{"compound": "DySb3S6", "space_group": "P21/m", "method": "an independent-particle absorption spectrum (r²SCAN+rVV10, shifted to HSE06's gap)", "remark": "4f levels left out", "photovoltaic efficiency limit for an absorber thickness of 30 nm [%]": 12.8, "calculated offset of the absorption edge above Eg [eV]": 0.09, "birefringence at a wavelength of 589 nm": 0.752, "index of refraction n for 589 nm light": 4.19}
{"compound": "Ba3Ag3Zn", "space_group": "C2/m", "system": "(001) surface", "method": "r²SCAN", "γ_surf [J m-2]": 0.45}
{"compound": "CuGaTeSe", "space_group": "Pmm2", "method": "r²SCAN", "atomic volume [Å³/atom]": 24.5}
{"compound": "SnTa2Se4", "space_group": "Imm2", "method": "r²SCAN", "calculated electronic band gap [eV]": 0.00}
{"compound": "AlB2-type TaB2 (11-22)", "method": "r²SCAN", "work function [eV]": 4.29, "lab value": "TaB2 (P6/mmm): work function = 4.09 eV (298 K)"}
{"compound": "NiZn5", "space_group": "P-62m", "method": "r²SCAN+rVV10", "shear modulus [GPa]": 50, "modulus of elasticity [GPa]": 132}
{"compound": "antifluorite K2Te", "system": "wavelength: 850, thickness: 1500, diameter: 20, bias: 2, gap: HSE06, bands: hse06", "method": "AMSET (on HSE06's bands)", "μn (photodiode) [cm²/Vs]": 32.4, "photodiode hole mobility μh [cm²/Vs]": 0.4}
{"compound": "Sc3Pt4Zn", "space_group": "P4/mmm", "method": "r²SCAN", "crystal density [g/cm^3]": 12.14, "E_hull (compound itself excluded from the hull) [meV atom⁻¹]": 27, "cohesive energy (E_coh) [eV/atom]": 5.69, "total density of states (TDOS) at EF [per eV per atom]": 0.40}